Computed values

## cubic ThTaN3 (space group Pm-3m, cubic)
r²SCAN results
n(Th 6d) per atom summed over filled states: 1.5
occupied Th 6d band center relative to the valence band maximum: -3.64 eV
n(Th 5f) per atom summed over filled states: 0.6
occupied Th 5f band center relative to the valence band maximum: -2.19 eV
n(Ta 5d) per atom summed over filled states: 2.5
occupied Ta 5d band center relative to the valence band maximum: -4.53 eV

## triclinic Hg2P2O7·2H2O (space group P-1, triclinic)
r2SCAN with spin–orbit coupling results
spin splitting ΔEVB: 0.00 meV
spin-splitting coefficient αVB: 0.00 eV Å
spin-splitting energy ΔE (CB): 0.00 meV
k-linear conduction-band spin-splitting coefficient: 0.00 eV Å

## Cs3InSe3 (space group C2/m)
r2SCAN+rVV10 shifted to the HSE06 gap results
refractive index in the long-wavelength limit: 2.02
electronic dielectric constant: 4.10
refractive index at 589 nm: 2.13
static electronic birefringence: 0.091
589 nm birefringence: 0.116
Abbe number (νd): 12

## YbBeF4 (space group P21/c)
r²SCAN results
average volume per atom: 11.7 Å^3/atom